Simulation summary

Calculations on interstitial Rh in amorphous ZrO₂ (net charge -1, Fermi energy at midgap, cell average over ground-state sites) with HSE06 on r2SCAN geometries (remark: not checked against measurements; a learned potential made the glass) yield a solution energy (against a free Rh atom) of -1.17 eV. Calculations on Ruᵢ in Ta₅N₆ [P6₃/mcm] with r²SCAN (remark: not checked against measurements; the ideal crystal is unstable in this method) yield a solution energy (against bulk Ru) of 4.25 eV. Calculations on Fe on Co's site in CoSi2 [Fm-3m] (rich limits set by the pure elements or spontaneous vacancies, ignoring other compounds) with RPBE on r2SCAN geometries (remark: not checked against measurements) yield a solution energy (Co-rich, Fe from bulk Fe) of 0.66 eV and a solution energy (Si-rich, Fe from bulk Fe) of -0.58 eV. Calculations on Agᵢ in HfC (hafnium monocarbide) [Fm3̄m] with RPBE on r2SCAN geometries (remark: not checked against measurements; it pushes an atom of C off its site) yield a solution energy (against bulk Ag) of 8.15 eV.